DFT results

[r2SCAN] BaF4 [P21/m], (010) surface, ending in BaF4 over BaF4: outward relaxation of surface Ba atoms relative to the slab center = -0.17 angstrom